When Ga_Zn (site 1 of 3) in Cu6Zn3Sn3S8Se4 (space group Cm, #8) (on 1 of 6 sublattice sites) is calculated with r²SCAN, the cell length a is 7.815 Å, the cell parameter along the b axis is 7.812 Å, the length of lattice vector c is 16.96 Å, the ⟨dNN⟩ (dopant site, 4-fold coordination) is 2.335 Å and the per-atom volume change ΔV/V0 is 0.632 %. When RuRh3 (space group I4/mmm, #139) is calculated with r²SCAN, the cell length a is 3.790 Å, the length of lattice vector c is 15.22 Å, the density is 12.46 g/cc, the mean nearest-neighbour (NN) spacing is 2.661 Å and the shortest interatomic contact is 2.660 Å.